Simulation summary

Formula & Symmetry & System & Method & Remark & Result & experiment \\
\hline
AgCuSi & F$\bar{4}$3m & - & GGA-PBEsol & - & D(E) averaged from about 0.2 eV below to about 0.2 eV above E$_F$ 0.374 states/eV per atom; average v$_F$ 10.89 10⁵ m/s; shear modulus (VRH average) 30.26 GPa; isotropic Young's modulus in the Voigt–Reuss–Hill (VRH) scheme 83.56 GPa; elastic stiffness constant C$_{11}$ 150.4 GPa; elastic stiffness constant C$_{12}$ 99.90 GPa & - \\
Ti & P6/mmm & +1.5% uniaxial strain along [0001], other dimensions held & HSEsol & - & D(E) averaged from about 0.2 eV below to about 0.2 eV above E$_F$ 0.483 states/eV per atom; average v$_F$ 2.330 10⁵ m/s; strain energy per atom 3.869 meV per atom; longitudinal stress in uniaxial tension (+) or compression (−) 4.543 GPa & - \\
YMoSn & P4/nmm & - & r²SCAN & - & D(E) averaged from about 0.2 eV below to about 0.2 eV above E$_F$ 0.978 states/eV per atom & - \\
Y$_5$Ga & P4/mmm & - & HSE & - & D(E) averaged from about 0.2 eV below to about 0.2 eV above E$_F$ 1.037 states/eV per atom & - \\
gray As & R-3m & -1% uniaxial strain along [11-20] & r²SCAN+D3(BJ) & - & D(E) averaged from about 0.2 eV below to about 0.2 eV above E$_F$ 0.078 states/eV per atom; strain energy per atom 0.611 meV per atom; longitudinal stress in uniaxial tension (+) or compression (−) -0.914 GPa & - \\
YZrCu2Al2 & P-6m2 & on the lattice of YZrCu2Ga2 & GGA-PBEsol & - & D(E) averaged from about 0.2 eV below to about 0.2 eV above E$_F$ 0.824 states/eV per atom & - \\
Sr$_2$MnO$_3$ & Immm & -0.5% uniaxial strain along [010] & HSE & - & D(E) averaged from about 0.2 eV below to about 0.2 eV above E$_F$ 0.080 states/eV per atom; spin polarisation in the vicinity of the Fermi level -4.80 %; strain energy per atom 0.256 meV per atom; longitudinal stress in uniaxial tension (+) or compression (−) -1.048 GPa & - \\
ReGa & P2$_1$3 & - & DFT-LDA & - & D(E) averaged from about 0.2 eV below to about 0.2 eV above E$_F$ 0.809 states/eV per atom & - \\
SnTe$_3$ & P4/mmm & - & SCAN & doubtful: the k-mesh, or the interpolation on it, may be too coarse & D(E) averaged from about 0.2 eV below to about 0.2 eV above E$_F$ 0.459 states/eV per atom; average v$_F$ 10.51 10⁵ m/s & - \\
LaAl2B2 & P-3m1 & - & rMS-RPBEl & - & D(E) averaged from about 0.2 eV below to about 0.2 eV above E$_F$ 0.482 states/eV per atom & - \\
HfPt$_5$ & Cmmm & - & AM05 & - & D(E) averaged from about 0.2 eV below to about 0.2 eV above E$_F$ 0.739 states/eV per atom & - \\
Sc$_3$AlN & P6$_3$/mmc & - & HSE & - & D(E) averaged from about 0.2 eV below to about 0.2 eV above E$_F$ 0.622 states/eV per atom; shear modulus (VRH average) 59.17 GPa; isotropic Young's modulus in the Voigt–Reuss–Hill (VRH) scheme 145.0 GPa; elastic stiffness constant C$_{11}$ 197.2 GPa; elastic stiffness constant C$_{12}$ 42.14 GPa; elastic stiffness constant C$_{13}$ 25.60 GPa & Sc3AlN (cubic, Pm-3m): Young's modulus = 249 GPa \\
Zr$_4$GeSn$_3$ & P$\bar{4}$3m & - & TM & - & D(E) averaged from about 0.2 eV below to about 0.2 eV above E$_F$ 0.474 states/eV per atom & - \\
Ti$_3$MoSi$_2$ & Fmm2 & +2% uniaxial strain along [010], other dimensions held & MS-B86bl & - & D(E) averaged from about 0.2 eV below to about 0.2 eV above E$_F$ 0.784 states/eV per atom; strain energy per atom 5.908 meV per atom; longitudinal stress in uniaxial tension (+) or compression (−) 6.289 GPa & - \\
HfTaZnGa & I-4m2 & - & DFT-LDA & - & D(E) averaged from about 0.2 eV below to about 0.2 eV above E$_F$ 0.541 states/eV per atom; average v$_F$ 4.840 10⁵ m/s & - \\
CuPt$_4$Al$_5$ & P4/m & - & HSE12s+SOC & - & D(E) averaged from about 0.2 eV below to about 0.2 eV above E$_F$ 0.281 states/eV per atom & - \\
PtSi4C4Sn & P3m1 & - & r²SCAN-L & - & D(E) averaged from about 0.2 eV below to about 0.2 eV above E$_F$ 0.148 states/eV per atom & - \\
BaPt$_2$As & I$\bar{4}$2d & - & r²SCAN+SOC & doubtful & D(E) averaged from about 0.2 eV below to about 0.2 eV above E$_F$ 0.310 states/eV per atom & - \\
HfRhPt & P63/mmc & - & revTPSS & - & D(E) averaged from about 0.2 eV below to about 0.2 eV above E$_F$ 0.594 states/eV per atom & - \\
Ge2S2SeTe & P3m1 & on the lattice of Sn2S2SeTe & r²SCAN+rVV10 & - & D(E) averaged from about 0.2 eV below to about 0.2 eV above E$_F$ 0.311 states/eV per atom & - \\
MgNbRh$_2$ & P4/mmm & - & optB86b-vdW & - & D(E) averaged from about 0.2 eV below to about 0.2 eV above E$_F$ 0.874 states/eV per atom; average v$_F$ 3.807 10⁵ m/s & - \\
Pd$_2$AgAu & P2/m & - & HSE & - & D(E) averaged from about 0.2 eV below to about 0.2 eV above E$_F$ 0.331 states/eV per atom; average v$_F$ 7.023 10⁵ m/s & - \\
Mo$_3$TiC$_2$Sn$_2$ & P3m1 & - & optB88-vdW & - & D(E) averaged from about 0.2 eV below to about 0.2 eV above E$_F$ 0.538 states/eV per atom & - \\
WRu2Cu & Fm-3m & - & r²SCAN+rVV10 & - & D(E) averaged from about 0.2 eV below to about 0.2 eV above E$_F$ 1.050 states/eV per atom; average v$_F$ 3.138 10⁵ m/s & - \\
TaNbRu3 & Cmcm & - & MS-PBEl & - & D(E) averaged from about 0.2 eV below to about 0.2 eV above E$_F$ 0.621 states/eV per atom & - \\
Hf$_2$TiTe$_6$ & P$\bar{3}$m1 & - & r²SCAN-L & - & D(E) averaged from about 0.2 eV below to about 0.2 eV above E$_F$ 0.305 states/eV per atom & - \\
GaAl$_2$N$_2$As & Cm & on the lattice of GaAl2N2P & DFT-LDA & - & D(E) averaged from about 0.2 eV below to about 0.2 eV above E$_F$ 0.069 states/eV per atom & - \\
TiCoAl & I4mm & -1.5% uniaxial strain along [001], other dimensions held & DFT-LDA & - & D(E) averaged from about 0.2 eV below to about 0.2 eV above E$_F$ 0.885 states/eV per atom; average v$_F$ 2.367 10⁵ m/s; strain energy per atom 1.985 meV per atom; longitudinal stress in uniaxial tension (+) or compression (−) -3.239 GPa & - \\
Ir$_2$ZnGa & Fm$\bar{3}$m & - & HSEsol & - & D(E) averaged from about 0.2 eV below to about 0.2 eV above E$_F$ 0.177 states/eV per atom; average v$_F$ 12.87 10⁵ m/s & - \\
WNbSiN & Pmm2 & - & HSE & - & D(E) averaged from about 0.2 eV below to about 0.2 eV above E$_F$ 0.260 states/eV per atom; average v$_F$ 6.099 10⁵ m/s & - \\
TiNb$_3$ & P4/mmm & - & SG4 & - & D(E) averaged from about 0.2 eV below to about 0.2 eV above E$_F$ 1.639 states/eV per atom; average v$_F$ 4.047 10⁵ m/s; shear modulus (VRH average) 35.73 GPa; isotropic Young's modulus in the Voigt–Reuss–Hill (VRH) scheme 99.96 GPa; elastic stiffness constant C$_{11}$ 209.9 GPa; elastic stiffness constant C$_{12}$ 150.9 GPa & Ti0.25Nb0.75 (alloy, Im-3m): Young's modulus = 104 GPa (298 K, dynamic impact) \\
Pt2MgGa & P4/mmm & on the lattice of Pt2AgGa & DFT-LDA & - & D(E) averaged from about 0.2 eV below to about 0.2 eV above E$_F$ 0.238 states/eV per atom & - \\